crystal; symmetry; theory; remark; result; expt.
trigonal BaNiTeO6; P312, no. 149; r²SCAN+U; -; "high-frequency dielectric constant 4.67; ionic part of the relative permittivity 5.88; index of refraction (n) 2.16; optical birefringence 0.442; sub-gap reflectivity R 0.135; electronic polarizability αe 16.9 Å³ per formula unit"; -
Sr2PN3; Cmce; hybrid DFT (HSE06); -; "high-frequency dielectric constant 4.49; index of refraction (n) 2.12; optical birefringence 0.035; sub-gap reflectivity R 0.129; electronic polarizability αe 11.1 Å³ per formula unit"; -
monoclinic palladium(II) disulfate; P2_1/c, no. 14; r²SCAN and HSE06; -; "high-frequency dielectric constant 2.91; ionic part of the relative permittivity 3.01; index of refraction (n) 1.71; optical birefringence 0.018; sub-gap reflectivity R 0.068; electronic polarizability αe 12.3 Å³ per formula unit"; -
SrCaTi2O6; Cmcm; DFT (r2SCAN); has imaginary modes; "high-frequency dielectric constant 5.66; index of refraction (n) 2.38; optical birefringence 0.031; sub-gap reflectivity R 0.167; electronic polarizability αe 16.8 Å³ per formula unit; frequency of the highest polar LO mode 787 cm⁻¹"; -
cubic BaSrAgBi; F-43m, no. 216; hybrid DFT (HSE06); -; "high-frequency dielectric constant 30.3; index of refraction (n) 5.50; optical birefringence 0.000; sub-gap reflectivity R 0.479; electronic polarizability αe 29.5 Å³ per formula unit"; -
monoclinic Sr3CaCu2O6; Cm, no. 8; hybrid DFT (HSE06); -; "high-frequency dielectric constant 4.19; index of refraction (n) 2.05; optical birefringence 0.327; sub-gap reflectivity R 0.118; electronic polarizability αe 20.6 Å³ per formula unit"; -
rhombohedral Cs3(B12H12)Cl; R-3m, no. 166; DFT (r2SCAN); -; "high-frequency dielectric constant 2.83; ionic part of the relative permittivity 2.70; index of refraction (n) 1.68; optical birefringence 0.003; sub-gap reflectivity R 0.065; electronic polarizability αe 33.2 Å³ per formula unit"; -
BiInV2O8; P-3m1; hybrid DFT (HSE06); -; "high-frequency dielectric constant 3.94; index of refraction (n) 1.99; optical birefringence 0.152; sub-gap reflectivity R 0.109; electronic polarizability αe 21.4 Å³ per formula unit"; -
monoclinic lithium triniobate; Cm, no. 8; hybrid DFT (HSE06); -; "high-frequency dielectric constant 4.20; index of refraction (n) 2.05; optical birefringence 0.128; sub-gap reflectivity R 0.118; electronic polarizability αe 19.7 Å³ per formula unit"; -
huntite-type neodymium ferroborate; -; r²SCAN+U and HSE06; -; "high-frequency dielectric constant 3.87; index of refraction (n) 1.97; optical birefringence 0.085; sub-gap reflectivity R 0.106; electronic polarizability αe 23.8 Å³ per formula unit; frequency of the highest polar LO mode 1427 cm⁻¹"; -
tetragonal Sr2TaVO6; I4/m, no. 87; hybrid DFT (HSE06); -; "high-frequency dielectric constant 4.52; index of refraction (n) 2.13; optical birefringence 0.027; sub-gap reflectivity R 0.130; electronic polarizability αe 16.1 Å³ per formula unit"; -
monoclinic Hf2O(AsO4)2; C2/m, no. 12; hybrid DFT (HSE06); -; "high-frequency dielectric constant 3.16; index of refraction (n) 1.78; optical birefringence 0.046; sub-gap reflectivity R 0.079; electronic polarizability αe 18.2 Å³ per formula unit"; -
orthorhombic Mn2(HPO3)F2; Pnma, no. 62; hybrid DFT (HSE06); -; "high-frequency dielectric constant 2.63; index of refraction (n) 1.62; optical birefringence 0.039; sub-gap reflectivity R 0.056; electronic polarizability αe 9.01 Å³ per formula unit"; -
hexagonal Y3CuSnS7; P6_3, no. 173; DFT (r2SCAN); -; "high-frequency dielectric constant 7.07; ionic part of the relative permittivity 8.34; index of refraction (n) 2.66; optical birefringence 0.016; sub-gap reflectivity R 0.206; electronic polarizability αe 41.0 Å³ per formula unit"; -
FeTaMoO6; P42nm; r²SCAN+U and HSE06; -; "high-frequency dielectric constant 5.93; ionic part of the relative permittivity 50.1; index of refraction (n) 2.43; optical birefringence 0.019; sub-gap reflectivity R 0.174; electronic polarizability αe 15.2 Å³ per formula unit"; -
chalcopyrite CdSnP2; I-42d; r²SCAN and r²SCAN+rVV10; -; "high-frequency dielectric constant 10.6; ionic part of the relative permittivity 2.68; index of refraction (n) 3.26; optical birefringence 0.045; sub-gap reflectivity R 0.281; electronic polarizability αe 18.4 Å³ per formula unit"; electronic permittivity = 10 (chalcopyrite, 300 K, unpolarized, infrared), refractive index = 3.1 (chalcopyrite, at 1600 nm)
rhombohedral Ca4RuO6; R-3c, no. 167; PBEsol+U; -; "high-frequency dielectric constant 5.07; ionic part of the relative permittivity 12.2; index of refraction (n) 2.25; optical birefringence 0.029; sub-gap reflectivity R 0.148; electronic polarizability αe 18.9 Å³ per formula unit"; -
rhombohedral chromium triiodide; R-3, no. 148; r²SCAN+U+rVV10 and HSE06; -; "high-frequency dielectric constant 5.85; ionic part of the relative permittivity 0.77; index of refraction (n) 2.42; optical birefringence 0.318; sub-gap reflectivity R 0.172; electronic polarizability αe 20.3 Å³ per formula unit"; -
orthorhombic C6H8N2NiO4S; Cmcm, no. 63; r²SCAN+rVV10 and HSE06; -; "high-frequency dielectric constant 3.12; ionic part of the relative permittivity 1.80; index of refraction (n) 1.77; optical birefringence 0.201; sub-gap reflectivity R 0.077; electronic polarizability αe 18.4 Å³ per formula unit"; -
rhombohedral strontium nitride iodide; R-3m, no. 166; r²SCAN and r²SCAN+rVV10; -; "high-frequency dielectric constant 5.04; ionic part of the relative permittivity 8.58; index of refraction (n) 2.24; optical birefringence 0.002; sub-gap reflectivity R 0.147; electronic polarizability αe 14.6 Å³ per formula unit"; -
orthorhombic lead bromochloride; Pnma, no. 62; r²SCAN and r²SCAN+rVV10; -; "high-frequency dielectric constant 5.43; ionic part of the relative permittivity 40.4; index of refraction (n) 2.33; optical birefringence 0.062; sub-gap reflectivity R 0.160; electronic polarizability αe 11.6 Å³ per formula unit"; -
rhombohedral SrGe7P12; R-3, no. 148; DFT (r2SCAN); -; "high-frequency dielectric constant 11.6; index of refraction (n) 3.40; optical birefringence 0.264; sub-gap reflectivity R 0.298; electronic polarizability αe 79.9 Å³ per formula unit; frequency of the highest polar LO mode 436 cm⁻¹"; -
apatite-type Ba5Os3O15Cl; -; r²SCAN and HSE06; -; "high-frequency dielectric constant 3.59; ionic part of the relative permittivity 6.94; index of refraction (n) 1.89; optical birefringence 0.056; sub-gap reflectivity R 0.096; electronic polarizability αe 45.1 Å³ per formula unit"; -
monoclinic bismuth tungstate; C2/m, no. 12; DFT (r2SCAN); has imaginary modes; "high-frequency dielectric constant 6.13; index of refraction (n) 2.48; optical birefringence 0.181; sub-gap reflectivity R 0.180; electronic polarizability αe 18.7 Å³ per formula unit; frequency of the highest polar LO mode 918 cm⁻¹"; -